DFT results

ZnMo2O4 (space group Fd-3m)
functional: r2SCAN+U
lowest q = 0 optical vibrational frequency among the two magnetically ordered states: 139 cm⁻¹
Γ-point spin-phonon shift: 110 cm⁻¹